Crystal & Space group & Case & Functional & Remark & E_form [eV] \\
\hline
ordered Ge0.2Si0.8 & No. 160 & V_Si^× (site 1 of 8), supercell size: 40 atoms, chemical potential limit: Si-rich & DFT (LDA) & doubtful: it includes the strain energy of another functional's geometry & 3.2 \\
ordered Hf0.25Ti0.25Zr0.5O2 & No. 121 & Hf_i^×, supercell size: 24 atoms, reference: pure elements & DFT (r2SCAN) & doubtful & 2.9 \\
ordered CdS0.25Se0.25Te0.5 & No. 156 & V_Se^×, supercell size: 32 atoms, reference: pure elements & PET-OMat-S (machine-learned potential) & - & 2.6 \\
ZnS & I-4m2 & neutral Zn vacancy, under -1.2% of biaxial strain in the (001) plane, 32-atom cell, S-rich & DFT (r2SCAN) & doubtful: it includes the strain energy of another functional's geometry & 2.7 \\